Computed values

Task: estimate the GGA-PBEsol result for tetragonal NaZnAsO<sub>4</sub> [No. 82] (uniaxial [100] strain of +1%).
Answer: static permittivity 7.3

Q: What does r²SCAN+D3(BJ)-ATM give for orthorhombic Ba<sub>2</sub>Mg<sub>2</sub>SeS<sub>3</sub> [No. 25]?
A: The static permittivity is 12.6.

Task: estimate the GGA-PBEsol result for MgHgZn2S4 [P3m1] (remark: doubtful).
Answer: static permittivity 10.4

Task: estimate the r²SCAN result for ZnSiPSb [Cc] (remark: doubtful).
Answer: static permittivity 13.7

Q: What does GGA-PBEsol give for monoclinic K<sub>2</sub>TeS<sub>3</sub> [No. 9] (with the lattice vectors of Ag<sub>2</sub>TeS<sub>3</sub>)?
A: The static permittivity is 17.5.

Q: What does GGA-PBEsol give for rhombohedral KRhSe<sub>2</sub> [No. 166] (remark: doubtful)?
A: The static permittivity is 14.7.

Q: What does GGA-PBEsol give for rhombohedral RbNaSn<sub>2</sub>Cl<sub>6</sub> [No. 146]?
A: The static permittivity is 19.0.

Q: What does r²SCAN give for CsGeTeS2 [P1]?
A: The static permittivity is 8.2.